First-principles data

| Formula | Space group | Case | Theory | Remark | Result |
|---|---|---|---|---|---|
| W₆MoSi₁₄N₂₈ | R3 | - | HSE | - | calculated VBM–CBM gap 2.54 eV |
| CdBe4Te5 | P-4m2 | interstitial H | the study of a defect (r2SCAN+rVV10, against HSE06's band edges) | - | defect formation energy for a midgap Fermi level, minimized over the allowed atomic chemical potentials 1.43 eV |
| LaSmO3 | P-3m1 | - | r2SCANh | 4f moments left out | magnetization M 0.00 μB/atom |
| Ta₁₃W₆Pb | Cmcm | - | r2SCAN+rVV10 | - | E_form -0.03 eV atom⁻¹ |
| MoTeO₆ | R-3 | - | r2SCANh | - | calculated VBM–CBM gap 2.83 eV |
| CuVO3 | C2/m | (20-1) surface | r²SCAN | - | VBM depth below vacuum 5.55 eV |
| Al₈F₂₅ | P-42m | (112) surface | r²SCAN | may be polar | surface energy γ 0.92 J/m² |
| Co₃AlO₆ | R3 | - | r²SCAN | - | magnetization M 0.00 μB/atom |